| crystal | symmetry | system | functional | result |
|---|---|---|---|---|
| NbAlPb$_{2}$O$_{6}$ | P4/mmm, #123 | +2.4% biaxial strain in the (110) plane | DFT (PBEsol) | E$_{strained}$ − E$_{unstrained}$ 13.66 meV atom⁻¹; mean in-plane stress (negative in compression) 7.557 GPa |
| MoWNb$_{2}$S$_{8}$ | Pmm2, #25 | +1% biaxial strain in the (010) plane | r²SCAN+D3(BJ) | d$_{max}$ from W to its first coordination shell 2.428 Å; relative change in the (010) interplanar spacing -0.234 % |